r2SCAN meta-GGA run on Mg4Zr4Pd7Pt in Cm finished: Pd–neighbour distance averaged over the 11 closest atoms = 2.831 Å, Pt–neighbour distance averaged over the 11 closest atoms = 2.827 Å
r2SCAN meta-GGA run on AuLa₂Ni₃Pd₃ in Cm, #8 finished: Pd–neighbour distance averaged over the 11 closest atoms = 2.901 Å, Au–neighbour distance averaged over the 11 closest atoms = 2.908 Å